Computed values

* glassy InGaZnO4, O atom (bonded to 2 In and 1 Ga; 2.85 Å from the defect) at interstitial H (charge -1; as H on metal; nearest metals In at 1.9 Å, In at 2.2 Å, Ga at 2.6 Å, Ga at 2.6 Å and Zn at 2.8 Å): LAK on r2SCAN geometries (remark: such values missed their lab check; a learned potential made the glass; usually not the lowest form at this charge) ¹⁷O quadrupole coupling constant (C_Q) 4.71 MHz
* non-crystalline In-Zn oxide of metal composition In:Zn = 1:1, O atom (neighbours Zn at 1.97 Å (which has 4 O), Zn at 2.04 Å (4 O), In at 2.09 Å (5 O), In at 2.18 Å (6 O); 2.69 Å from the defect) at an O vacancy holding one H (charge +1; as H on metal; the missing O was bonded to 2 In and 1 Zn; nearest metals In at 2.0 Å, Zn at 2.1 Å, In at 2.2 Å, In at 3.1 Å and Zn at 3.7 Å): r²SCAN (remark: such values missed their lab check; a learned potential made the glass) ¹⁷O quadrupole coupling constant (C_Q) 3.76 MHz, quadrupole asymmetry parameter η 0.25
* amorphous phase of In-Ga-Zn-O with 1:2:1 cation stoichiometry, O atom (bonded to 3 Ga; 2.88 Å from the defect) at an O vacancy (charge 0; the missing O was bonded to 2 Ga and 1 Zn; nearest metals Zn at 1.6 Å, Ga at 1.6 Å, Ga at 1.6 Å, Ga at 3.1 Å and Ga at 3.3 Å): LAK on r2SCAN geometries (remark: such values missed their lab check; a learned potential made the glass) ¹⁷O quadrupole coupling constant (C_Q) 5.49 MHz
* amorphous phase of In-Ga-Zn-O with 3:1:2 cation stoichiometry, O atom (bonded to 1 In and 2 Ga; 2.94 Å from the defect) at an O vacancy holding two H (charge +2; as one H on metal and a hydroxyl; the missing O was bonded to 1 In, 1 Ga and 2 Zn; nearest metals Zn at 1.7 Å, Ga at 2.0 Å, Zn at 2.1 Å, In at 3.0 Å and Ga at 3.4 Å): HSE06 on r2SCAN geometries (remark: such values missed their lab check; a learned potential made the glass; includes a lasting rearrangement of the glass) ¹⁷O quadrupole coupling constant (C_Q) 5.75 MHz
* amorphous phase of In-Ga-Zn-O with 1:4:1 cation stoichiometry, O atom (bonded to 1 In and 2 Ga at 1.83 to 2.16 Å) (the lower in coupling of 2 such), defect-free, quenched sample 1: r2SCAN with semicore states (remark: such values missed their lab check; a learned potential made the glass) ¹⁷O quadrupole coupling constant (C_Q) 4.07 MHz
* amorphous phase of In-Ga-Zn-O with 10:1:1 cation stoichiometry, O atom (bonded to 3 In and 1 Ga at 1.84 to 2.28 Å), defect-free, quenched sample 2: r²SCAN (remark: such values missed their lab check; a learned potential made the glass) ¹⁷O quadrupole coupling constant (C_Q) 1.97 MHz, quadrupole asymmetry parameter η 0.64
* amorphous phase of In-Ga-Zn-O with 1:3:2 cation stoichiometry, O atom (bonded to 2 Ga and 1 Zn; 2.80 Å from the defect) at an O vacancy (charge +2; the missing O was bonded to 3 Ga; nearest metals Ga at 2.3 Å, Ga at 2.6 Å, Ga at 2.8 Å, Ga at 2.8 Å and Zn at 2.9 Å): HSE06 on r2SCAN geometries (remark: such values missed their lab check; a learned potential made the glass) ¹⁷O quadrupole coupling constant (C_Q) 5.71 MHz
* amorphous In-Ga-Zn oxide (In:Ga:Zn = 2:1:1), O atom (bonded to 1 In and 2 Zn; 3.66 Å from the defect) at an O vacancy (charge +2; the missing O was bonded to 3 In and 1 Zn; nearest metals In at 2.2 Å, In at 2.6 Å, Zn at 2.7 Å, In at 2.7 Å and In at 3.3 Å): HSE06 on r2SCAN geometries (remark: such values missed their lab check; a learned potential made the glass; includes a lasting rearrangement of the glass) ¹⁷O quadrupole coupling constant (C_Q) 4.44 MHz
* amorphous phase of In-Ga-Zn-O with 5:1:3 cation stoichiometry, O atom (bonded to 1 In, 1 Ga and 1 Zn at 1.87 to 2.18 Å), defect-free, quenched sample 2: r2SCAN with semicore states (remark: such values missed their lab check; a learned potential made the glass) ¹⁷O quadrupole coupling constant (C_Q) 3.65 MHz
* amorphous phase of In-Ga-Zn-O with 1:1:4 cation stoichiometry, O atom (bonded to 1 In, 1 Ga and 1 Zn; 2.60 Å from the defect) at an O vacancy (charge 0; the missing O was bonded to 1 In, 1 Ga and 1 Zn; nearest metals Ga at 1.4 Å, In at 1.8 Å, Zn at 2.5 Å, In at 3.5 Å and In at 3.5 Å): HSE06 on r2SCAN geometries (remark: such values missed their lab check; a learned potential made the glass) ¹⁷O quadrupole coupling constant (C_Q) 4.44 MHz
* non-crystalline Ga-Zn oxide of metal composition Ga:Zn = 2:1, O atom (bonded to 2 Ga and 1 Zn; 2.82 Å from the defect) at an O vacancy holding one H (charge +1; as H on metal; the missing O was bonded to 3 Ga; nearest metals Ga at 1.8 Å, Ga at 2.0 Å, Ga at 2.3 Å, Ga at 3.3 Å and Zn at 3.4 Å): HSE06 on r2SCAN geometries (remark: such values missed their lab check; a learned potential made the glass) ¹⁷O quadrupole coupling constant (C_Q) 6.07 MHz
* amorphous In-Ga-Zn oxide (In:Ga:Zn = 2:3:1), O atom (bonded to 1 In, 1 Ga and 1 Zn; 3.34 Å from the defect) at interstitial H (charge -1; as a hydroxyl; nearest metals Ga at 2.5 Å, In at 2.5 Å, Ga at 2.6 Å, Ga at 3.0 Å and Ga at 3.0 Å): LAK on r2SCAN geometries (remark: such values missed their lab check; a learned potential made the glass; it may ionize in a larger cell; metals trap two of the electrons, and in HSE06 such forms are almost never as stable as charge +1; the sign means little, as η is near 1) ¹⁷O quadrupole coupling constant (C_Q) 3.39 MHz